Formula & Symmetry & System & Theory & Volume [Å^3/atom] \\
\hline
VCuBr2F & P2/m & at 5 GPa & LDA & 17 \\